Computed values

infinite-layer SrCuO2 (space group P4/mmm), -1.5% uniaxial strain along [001] by PBEsol+DMFT → computed band gap 0.0 eV [measured: unstrained SrCuO2 (phase not stated): optical gap = 1.8 eV]
BaYCu2Sn2 (space group P-3m1, #164), lattice parameters set to BaYCu2Pb2 values by DFT (PBEsol) → computed band gap 0.0 eV